First-principles data

Bi₅In₅Mg₂ (space group No. 12) / r2SCAN+rVV10 / calculated E_g 0.00 eV
Tl2Ba2CuO6 (space group Cmce) / r²SCAN / net magnetic moment μ 0.00 μ_B/atom
InMg₃Ba₂Ge₄ (space group No. 115) / r²SCAN / magnitude of e²qQ/h at the In site 20.8 MHz / highest In NQR frequency 3.46 MHz
Au₂PdMg₃ (space group No. 123) / r²SCAN / Pd-4d N(E_F) per eV per Pd atom 0.16 / Au-5d N(E_F) per eV per Au atom 0.051
Ca₆EuO₁₇P₄ (space group No. 166) / r²SCAN / average Ca Bader charge 1.63 e / average Eu Bader charge 1.72 e / average P Bader charge 3.87 e / average O Bader charge -1.59 e
In₂AuZr (space group No. 123) / r²SCAN / perceptual lightness L* 78 / a* coordinate in CIELAB color space 0.00 / CIELAB b* 0.00 / C*_ab 1
SrCa2LaS4 (space group P2/m) / r²SCAN / intensity reflection coefficient at 450 nm 11 % / intensity reflection coefficient at 550 nm 7 % / intensity reflection coefficient at 633 nm 6 % / intensity reflection coefficient at 650 nm 7 %
TaLi₃O₄ (space group No. 13) / r²SCAN / C46 -0.7 GPa
ordered Sn₀.₅Ge₀.₅Se (space group No. 11), Sn-119 Mossbauer data / r2SCAN+rVV10 / δ_IS (Sn, rel. to CaSnO₃ or SnO₂) 3.24 mm/s / electric quadrupole splitting at the tin nucleus 1.07 mm/s / zz component of the Sn electric-field-gradient tensor in its principal axis system -12.8 ×10²¹ V/m² / quadrupole asymmetry parameter for tin 0.16
Ta₃Ca₂Na₂O₁₀ (space group No. 139) / r²SCAN / DOS(E_F) 0.086 per eV per atom
Cu₃PTe₄ (space group No. 31) / r2SCAN+rVV10 / calculated E_g (with SOC) 0.00 eV
Ga₂NiSe₄ (space group No. 164) / r2SCAN+rVV10 / 3d orbital population per Ni atom (occupied states) 8.5 / band center ε_3d − E_VBM of occupied Ni states -2.29 eV / 4s orbital population per Ga atom (occupied states) 1.1 / band center ε_4s − E_VBM of occupied Ga states -7.90 eV / 4p orbital population per Ga atom (occupied states) 1.7 / 4p orbital population per Se atom (occupied states) 4.5